Calculated properties

Within HSE06, Nb2IrRh (P4/mmm) is found to have a theoretical band gap of 0.00 eV.